First-principles data

## α-cristobalite SiO2(101) with 4.9 single silanols per nm², band of the antisymmetric C-H stretch of CH3 bonded to C (the lower in wavenumber of 2 such; one mode per cell) at the reacting site after the step O-MoCl4* + BEt3 → O-MoEtCl3* + BEt2Cl (earlier: MoCl5 binds at O-H and loses Cl as HCl), 1.6 nm² cell
GGA-PBEsol results
remark: such values missed their lab check in r2SCAN+rVV10; the product may have lower forms
ω_harm: 2969 cm^-1